{"compound": "post-perovskite CaPtO3", "system": "temperature: 300", "method": "r²SCAN", "largest principal value of the r2SCAN BTE lattice thermal conductivity tensor at 300 K [W/m-K]": 45.79, "worst-direction phonon thermal conductivity k_ph at 300 K (Boltzmann transport, r2SCAN) [W/m-K]": 12.12, "ratio of maximum to minimum directional lattice thermal conductivity at 300 K from the Boltzmann transport equation with the r2SCAN functional": 3.78, "isotopically pure average lattice thermal conductivity at 300 K (r2SCAN, BTE) [W/m-K]": 26.98, "mean relative phonon linewidth at 300 K (BTE, r2SCAN) [%]": 0.7, "off-diagonal share of the lattice thermal conductivity at 300 K from r2SCAN Boltzmann transport [%]": 1}
{"compound": "Mg2PN3", "space_group": "Cmc21, no. 36", "system": "temperature: 300", "method": "r²SCAN+rVV10", "largest principal value of the r2SCAN BTE lattice thermal conductivity tensor at 300 K [W/m-K]": 30.61, "isotopically pure average lattice thermal conductivity at 300 K (r2SCAN, BTE) [W/m-K]": 27.77, "four-phonon (4ph) share of scattering among the phonons responsible for heat transport at 300 K from the Peierls–Boltzmann equation in r2SCAN [%]": 7, "r2SCAN BTE mean free path Λ_50 at 50% thermal conductivity accumulation at 300 K [nm]": 92.3}
{"compound": "Be3WN4", "space_group": "P63mc, no. 186", "method": "r²SCAN", "largest principal value of the r2SCAN BTE lattice thermal conductivity tensor at 300 K [W/m-K]": 26.78, "r2SCAN BTE mean free path Λ_50 at 50% thermal conductivity accumulation at 300 K [nm]": 80.3, "isotopically pure average lattice thermal conductivity at 300 K (r2SCAN, BTE) [W/m-K]": 24.11, "four-phonon (4ph) share of scattering among the phonons responsible for heat transport at 300 K from the Peierls–Boltzmann equation in r2SCAN [%]": 4}
{"compound": "zircon-type LaVO4", "system": "temperature: 300, grain: 20", "method": "r²SCAN", "largest principal value of the r2SCAN BTE lattice thermal conductivity tensor at 300 K [W/m-K]": 9.96, "isotopically pure average lattice thermal conductivity at 300 K (r2SCAN, BTE) [W/m-K]": 8.11, "four-phonon (4ph) share of scattering among the phonons responsible for heat transport at 300 K from the Peierls–Boltzmann equation in r2SCAN [%]": 8, "r2SCAN BTE mean free path Λ_50 at 50% thermal conductivity accumulation at 300 K [nm]": 37.9}
{"compound": "CsSrBiO3", "space_group": "P-3m1, no. 164", "system": "temperature: 300", "method": "r²SCAN", "largest principal value of the r2SCAN BTE lattice thermal conductivity tensor at 300 K [W/m-K]": 2.72, "isotopically pure average lattice thermal conductivity at 300 K (r2SCAN, BTE) [W/m-K]": 2.29, "four-phonon (4ph) share of scattering among the phonons responsible for heat transport at 300 K from the Peierls–Boltzmann equation in r2SCAN [%]": 10, "r2SCAN BTE mean free path Λ_50 at 50% thermal conductivity accumulation at 300 K [nm]": 24.0}
{"compound": "Zn2Te3O8", "space_group": "C2/c", "system": "temperature: 300", "method": "r²SCAN", "largest principal value of the r2SCAN BTE lattice thermal conductivity tensor at 300 K [W/m-K]": 2.41, "isotopically pure average lattice thermal conductivity at 300 K (r2SCAN, BTE) [W/m-K]": 1.89, "four-phonon (4ph) share of scattering among the phonons responsible for heat transport at 300 K from the Peierls–Boltzmann equation in r2SCAN [%]": 15, "r2SCAN BTE mean free path Λ_50 at 50% thermal conductivity accumulation at 300 K [nm]": 15.0}
{"compound": "Cs2RbSbO3", "space_group": "P213, no. 198", "system": "temperature: 300", "method": "r²SCAN", "largest principal value of the r2SCAN BTE lattice thermal conductivity tensor at 300 K [W/m-K]": 0.57, "isotopically pure average lattice thermal conductivity at 300 K (r2SCAN, BTE) [W/m-K]": 0.57, "four-phonon (4ph) share of scattering among the phonons responsible for heat transport at 300 K from the Peierls–Boltzmann equation in r2SCAN [%]": 12, "r2SCAN BTE mean free path Λ_50 at 50% thermal conductivity accumulation at 300 K [nm]": 16.2}
{"compound": "CsTmS2", "space_group": "P63/mmc, no. 194", "system": "temperature: 300", "method": "r²SCAN", "largest principal value of the r2SCAN BTE lattice thermal conductivity tensor at 300 K [W/m-K]": 4.59, "isotopically pure average lattice thermal conductivity at 300 K (r2SCAN, BTE) [W/m-K]": 3.91, "four-phonon (4ph) share of scattering among the phonons responsible for heat transport at 300 K from the Peierls–Boltzmann equation in r2SCAN [%]": 11, "r2SCAN BTE mean free path Λ_50 at 50% thermal conductivity accumulation at 300 K [nm]": 26.0}
{"compound": "SrUO4", "space_group": "R-3m, no. 166", "system": "temperature: 300", "method": "r²SCAN", "largest principal value of the r2SCAN BTE lattice thermal conductivity tensor at 300 K [W/m-K]": 8.45, "lattice thermal conductivity along the least conductive direction at 300 K (r2SCAN) [W/m-K]": 8.28, "ratio of the largest to the smallest principal lattice thermal conductivity at 300 K calculated with r2SCAN": 1.0, "isotopically pure average lattice thermal conductivity at 300 K (r2SCAN, BTE) [W/m-K]": 8.40, "mean fractional phonon linewidth ⟨Γ/ω⟩ at T = 300 K from r²SCAN [%]": 1.9, "four-phonon (4ph) share of scattering among the phonons responsible for heat transport at 300 K from the Peierls–Boltzmann equation in r2SCAN [%]": 4}
{"compound": "PbBeF4", "space_group": "I41/a, no. 88", "system": "temperature: 300", "method": "r²SCAN", "largest principal value of the r2SCAN BTE lattice thermal conductivity tensor at 300 K [W/m-K]": 1.47, "worst-direction phonon thermal conductivity k_ph at 300 K (Boltzmann transport, r2SCAN) [W/m-K]": 1.09, "ratio of maximum to minimum directional lattice thermal conductivity at 300 K from the Boltzmann transport equation with the r2SCAN functional": 1.35, "isotopically pure average lattice thermal conductivity at 300 K (r2SCAN, BTE) [W/m-K]": 1.35, "mean relative phonon linewidth at 300 K (BTE, r2SCAN) [%]": 6.4, "off-diagonal share of the lattice thermal conductivity at 300 K from r2SCAN Boltzmann transport [%]": 29}
{"compound": "AlGeO(BO3)", "space_group": "Pnma, no. 62", "system": "temperature: 300", "method": "r²SCAN", "largest principal value of the r2SCAN BTE lattice thermal conductivity tensor at 300 K [W/m-K]": 17.70, "isotopically pure average lattice thermal conductivity at 300 K (r2SCAN, BTE) [W/m-K]": 11.91, "four-phonon (4ph) share of scattering among the phonons responsible for heat transport at 300 K from the Peierls–Boltzmann equation in r2SCAN [%]": 3, "r2SCAN BTE mean free path Λ_50 at 50% thermal conductivity accumulation at 300 K [nm]": 65.9}
{"compound": "delafossite LaCuO2", "space_group": "R-3m", "system": "temperature: 300, grain: 20", "method": "r²SCAN", "largest principal value of the r2SCAN BTE lattice thermal conductivity tensor at 300 K [W/m-K]": 20.90, "isotopically pure average lattice thermal conductivity at 300 K (r2SCAN, BTE) [W/m-K]": 15.46, "four-phonon (4ph) share of scattering among the phonons responsible for heat transport at 300 K from the Peierls–Boltzmann equation in r2SCAN [%]": 17, "r2SCAN BTE mean free path Λ_50 at 50% thermal conductivity accumulation at 300 K [nm]": 187.7}
{"compound": "SrZn2As2", "space_group": "P-3m1", "system": "temperature: 300, grain: 50", "method": "r²SCAN", "largest principal value of the r2SCAN BTE lattice thermal conductivity tensor at 300 K [W/m-K]": 5.87, "worst-direction phonon thermal conductivity k_ph at 300 K (Boltzmann transport, r2SCAN) [W/m-K]": 3.29, "ratio of maximum to minimum directional lattice thermal conductivity at 300 K from the Boltzmann transport equation with the r2SCAN functional": 1.78, "isotopically pure average lattice thermal conductivity at 300 K (r2SCAN, BTE) [W/m-K]": 5.05, "mean relative phonon linewidth at 300 K (BTE, r2SCAN) [%]": 2.1, "r2SCAN BTE mean free path Λ_50 at 50% thermal conductivity accumulation at 300 K [nm]": 46.2}
{"compound": "α-LaB3O6", "method": "r²SCAN", "largest principal value of the r2SCAN BTE lattice thermal conductivity tensor at 300 K [W/m-K]": 10.24, "r2SCAN BTE mean free path Λ_50 at 50% thermal conductivity accumulation at 300 K [nm]": 13.6, "isotopically pure average lattice thermal conductivity at 300 K (r2SCAN, BTE) [W/m-K]": 5.77, "four-phonon (4ph) share of scattering among the phonons responsible for heat transport at 300 K from the Peierls–Boltzmann equation in r2SCAN [%]": 13}
{"compound": "Rb2CdO2", "space_group": "Pbcn, no. 60", "system": "temperature: 300", "method": "r²SCAN", "largest principal value of the r2SCAN BTE lattice thermal conductivity tensor at 300 K [W/m-K]": 1.60, "isotopically pure average lattice thermal conductivity at 300 K (r2SCAN, BTE) [W/m-K]": 1.24, "four-phonon (4ph) share of scattering among the phonons responsible for heat transport at 300 K from the Peierls–Boltzmann equation in r2SCAN [%]": 10, "r2SCAN BTE mean free path Λ_50 at 50% thermal conductivity accumulation at 300 K [nm]": 8.7}
{"compound": "delafossite CuRhO2", "space_group": "R-3m, no. 166", "system": "temperature: 300", "method": "r²SCAN", "largest principal value of the r2SCAN BTE lattice thermal conductivity tensor at 300 K [W/m-K]": 81.22, "isotopically pure average lattice thermal conductivity at 300 K (r2SCAN, BTE) [W/m-K]": 82.62, "four-phonon (4ph) share of scattering among the phonons responsible for heat transport at 300 K from the Peierls–Boltzmann equation in r2SCAN [%]": 19, "r2SCAN BTE mean free path Λ_50 at 50% thermal conductivity accumulation at 300 K [nm]": 111.5}
{"compound": "KAuO2", "space_group": "Cmcm, no. 63", "system": "temperature: 300", "method": "r²SCAN", "largest principal value of the r2SCAN BTE lattice thermal conductivity tensor at 300 K [W/m-K]": 12.72, "lattice thermal conductivity along the least conductive direction at 300 K (r2SCAN) [W/m-K]": 1.40, "ratio of the largest to the smallest principal lattice thermal conductivity at 300 K calculated with r2SCAN": 9.1, "isotopically pure average lattice thermal conductivity at 300 K (r2SCAN, BTE) [W/m-K]": 5.53, "mean fractional phonon linewidth ⟨Γ/ω⟩ at T = 300 K from r²SCAN [%]": 3.0, "off-diagonal share of the lattice thermal conductivity at 300 K from r2SCAN Boltzmann transport [%]": 4}
{"compound": "Cs2SrHgSb2", "space_group": "Pmc21, no. 26", "system": "temperature: 300", "method": "r²SCAN+rVV10", "largest principal value of the r2SCAN BTE lattice thermal conductivity tensor at 300 K [W/m-K]": 0.66, "isotopically pure average lattice thermal conductivity at 300 K (r2SCAN, BTE) [W/m-K]": 0.49, "mean phonon Γ/ω (r2SCAN+vdW, 300 K) [%]": 4.6, "proportion of κ_lat due to interband phonon tunnelling at 300 K (r2SCAN with vdW interactions) [%]": 26, "four-phonon (4ph) share of scattering among the phonons responsible for heat transport at 300 K from the Peierls–Boltzmann equation in r2SCAN [%]": 11, "r2SCAN BTE mean free path Λ_50 at 50% thermal conductivity accumulation at 300 K [nm]": 12.1}
{"compound": "wolframite-type ScTaO4", "system": "temperature: 300", "method": "r²SCAN", "largest principal value of the r2SCAN BTE lattice thermal conductivity tensor at 300 K [W/m-K]": 11.90, "isotopically pure average lattice thermal conductivity at 300 K (r2SCAN, BTE) [W/m-K]": 9.45, "four-phonon (4ph) share of scattering among the phonons responsible for heat transport at 300 K from the Peierls–Boltzmann equation in r2SCAN [%]": 3, "r2SCAN BTE mean free path Λ_50 at 50% thermal conductivity accumulation at 300 K [nm]": 41.9}
{"compound": "ThCuPO", "space_group": "R-3m, no. 166", "system": "temperature: 300", "method": "r²SCAN", "largest principal value of the r2SCAN BTE lattice thermal conductivity tensor at 300 K [W/m-K]": 7.84, "isotopically pure average lattice thermal conductivity at 300 K (r2SCAN, BTE) [W/m-K]": 6.65, "four-phonon (4ph) share of scattering among the phonons responsible for heat transport at 300 K from the Peierls–Boltzmann equation in r2SCAN [%]": 17, "r2SCAN BTE mean free path Λ_50 at 50% thermal conductivity accumulation at 300 K [nm]": 34.7}
{"compound": "Ra2TiO4", "space_group": "C2/m, no. 12", "system": "temperature: 300", "method": "r²SCAN", "largest principal value of the r2SCAN BTE lattice thermal conductivity tensor at 300 K [W/m-K]": 1.57, "worst-direction phonon thermal conductivity k_ph at 300 K (Boltzmann transport, r2SCAN) [W/m-K]": 1.15, "ratio of maximum to minimum directional lattice thermal conductivity at 300 K from the Boltzmann transport equation with the r2SCAN functional": 1.36, "isotopically pure average lattice thermal conductivity at 300 K (r2SCAN, BTE) [W/m-K]": 1.31, "mean fractional phonon linewidth ⟨Γ/ω⟩ at T = 300 K from r²SCAN [%]": 4.9, "proportion of the phonon thermal conductivity due to interband tunnelling at 300 K in r2SCAN [%]": 20}
{"compound": "Sr2LuNbO6", "space_group": "P21/c, no. 14", "method": "r²SCAN", "largest principal value of the r2SCAN BTE lattice thermal conductivity tensor at 300 K [W/m-K]": 3.15, "r2SCAN BTE mean free path Λ_50 at 50% thermal conductivity accumulation at 300 K [nm]": 22.0, "isotopically pure average lattice thermal conductivity at 300 K (r2SCAN, BTE) [W/m-K]": 3.04, "four-phonon (4ph) share of scattering among the phonons responsible for heat transport at 300 K from the Peierls–Boltzmann equation in r2SCAN [%]": 11}
{"compound": "irarsite (IrAsS)", "space_group": "P213, no. 198", "system": "temperature: 300", "method": "r²SCAN", "largest principal value of the r2SCAN BTE lattice thermal conductivity tensor at 300 K [W/m-K]": 35.59, "worst-direction phonon thermal conductivity k_ph at 300 K (Boltzmann transport, r2SCAN) [W/m-K]": 35.59, "ratio of maximum to minimum directional lattice thermal conductivity at 300 K from the Boltzmann transport equation with the r2SCAN functional": 1.00, "isotopically pure average lattice thermal conductivity at 300 K (r2SCAN, BTE) [W/m-K]": 35.94, "mean relative phonon linewidth at 300 K (BTE, r2SCAN) [%]": 0.2, "r2SCAN BTE mean free path Λ_50 at 50% thermal conductivity accumulation at 300 K [nm]": 204.4}
{"compound": "KRhO2", "space_group": "R-3m", "system": "temperature: 300, grain: 20", "method": "r²SCAN", "largest principal value of the r2SCAN BTE lattice thermal conductivity tensor at 300 K [W/m-K]": 46.30, "isotopically pure average lattice thermal conductivity at 300 K (r2SCAN, BTE) [W/m-K]": 35.66, "four-phonon (4ph) share of scattering among the phonons responsible for heat transport at 300 K from the Peierls–Boltzmann equation in r2SCAN [%]": 19, "r2SCAN BTE mean free path Λ_50 at 50% thermal conductivity accumulation at 300 K [nm]": 51.4}
{"compound": "LaBi2O4I", "space_group": "P4/mmm, no. 123", "system": "temperature: 300", "method": "r²SCAN", "largest principal value of the r2SCAN BTE lattice thermal conductivity tensor at 300 K [W/m-K]": 6.73, "worst-direction phonon thermal conductivity k_ph at 300 K (Boltzmann transport, r2SCAN) [W/m-K]": 1.25, "ratio of maximum to minimum directional lattice thermal conductivity at 300 K from the Boltzmann transport equation with the r2SCAN functional": 5.40, "isotopically pure average lattice thermal conductivity at 300 K (r2SCAN, BTE) [W/m-K]": 4.90, "mean fractional phonon linewidth ⟨Γ/ω⟩ at T = 300 K from r²SCAN [%]": 3.5, "proportion of the phonon thermal conductivity due to interband tunnelling at 300 K in r2SCAN [%]": 4}
{"compound": "LaNbO4", "space_group": "P21/c", "system": "temperature: 300", "method": "r²SCAN", "largest principal value of the r2SCAN BTE lattice thermal conductivity tensor at 300 K [W/m-K]": 3.61, "isotopically pure average lattice thermal conductivity at 300 K (r2SCAN, BTE) [W/m-K]": 2.97, "four-phonon (4ph) share of scattering among the phonons responsible for heat transport at 300 K from the Peierls–Boltzmann equation in r2SCAN [%]": 5, "r2SCAN BTE mean free path Λ_50 at 50% thermal conductivity accumulation at 300 K [nm]": 16.0}
{"compound": "inverse spinel Mg2TiO4", "space_group": "Imma, no. 74", "method": "r²SCAN", "largest principal value of the r2SCAN BTE lattice thermal conductivity tensor at 300 K [W/m-K]": 8.69, "r2SCAN BTE mean free path Λ_50 at 50% thermal conductivity accumulation at 300 K [nm]": 9.9, "isotopically pure average lattice thermal conductivity at 300 K (r2SCAN, BTE) [W/m-K]": 5.16, "four-phonon (4ph) share of scattering among the phonons responsible for heat transport at 300 K from the Peierls–Boltzmann equation in r2SCAN [%]": 22}
{"compound": "cubic pyrochlore Y2Ge2O7", "system": "temperature: 300, grain: 20", "method": "r²SCAN", "largest principal value of the r2SCAN BTE lattice thermal conductivity tensor at 300 K [W/m-K]": 7.63, "isotopically pure average lattice thermal conductivity at 300 K (r2SCAN, BTE) [W/m-K]": 7.66, "four-phonon (4ph) share of scattering among the phonons responsible for heat transport at 300 K from the Peierls–Boltzmann equation in r2SCAN [%]": 7, "r2SCAN BTE mean free path Λ_50 at 50% thermal conductivity accumulation at 300 K [nm]": 63.9}
{"compound": "Li2SrHfF8", "space_group": "I-4, no. 82", "system": "temperature: 300", "method": "r²SCAN", "largest principal value of the r2SCAN BTE lattice thermal conductivity tensor at 300 K [W/m-K]": 2.52, "isotopically pure average lattice thermal conductivity at 300 K (r2SCAN, BTE) [W/m-K]": 2.48, "four-phonon (4ph) share of scattering among the phonons responsible for heat transport at 300 K from the Peierls–Boltzmann equation in r2SCAN [%]": 9, "r2SCAN BTE mean free path Λ_50 at 50% thermal conductivity accumulation at 300 K [nm]": 25.6}
{"compound": "LaPa3O9", "space_group": "P3m1, no. 156", "system": "temperature: 300", "method": "r²SCAN", "largest principal value of the r2SCAN BTE lattice thermal conductivity tensor at 300 K [W/m-K]": 5.86, "worst-direction phonon thermal conductivity k_ph at 300 K (Boltzmann transport, r2SCAN) [W/m-K]": 2.79, "ratio of maximum to minimum directional lattice thermal conductivity at 300 K from the Boltzmann transport equation with the r2SCAN functional": 2.10, "isotopically pure average lattice thermal conductivity at 300 K (r2SCAN, BTE) [W/m-K]": 4.84, "mean relative phonon linewidth at 300 K (BTE, r2SCAN) [%]": 2.6, "off-diagonal share of the lattice thermal conductivity at 300 K from r2SCAN Boltzmann transport [%]": 11}
{"compound": "CuInGe2P4", "space_group": "I-4, no. 82", "system": "temperature: 300", "method": "r²SCAN", "largest principal value of the r2SCAN BTE lattice thermal conductivity tensor at 300 K [W/m-K]": 26.70, "worst-direction phonon thermal conductivity k_ph at 300 K (Boltzmann transport, r2SCAN) [W/m-K]": 23.68, "ratio of maximum to minimum directional lattice thermal conductivity at 300 K from the Boltzmann transport equation with the r2SCAN functional": 1.13, "isotopically pure average lattice thermal conductivity at 300 K (r2SCAN, BTE) [W/m-K]": 26.47, "mean relative phonon linewidth at 300 K (BTE, r2SCAN) [%]": 0.6, "off-diagonal share of the lattice thermal conductivity at 300 K from r2SCAN Boltzmann transport [%]": 0.0}
{"compound": "Li2Tm3PS4", "space_group": "R3m, no. 160", "system": "temperature: 300", "method": "r²SCAN", "largest principal value of the r2SCAN BTE lattice thermal conductivity tensor at 300 K [W/m-K]": 8.26, "isotopically pure average lattice thermal conductivity at 300 K (r2SCAN, BTE) [W/m-K]": 6.22, "four-phonon (4ph) share of scattering among the phonons responsible for heat transport at 300 K from the Peierls–Boltzmann equation in r2SCAN [%]": 8, "r2SCAN BTE mean free path Λ_50 at 50% thermal conductivity accumulation at 300 K [nm]": 48.6}